{"formula": "half-Heusler TiCoAs", "sg": "F-43m", "case": "at p = 8 GPa", "xc": "r²SCAN", "volume [Å³/atom]": 14}
{"formula": "monoclinic copper indium zirconium selenide CuInZrSe3", "sg": "P21/m", "xc": "r2SCAN0", "volume [Å³/atom]": 25}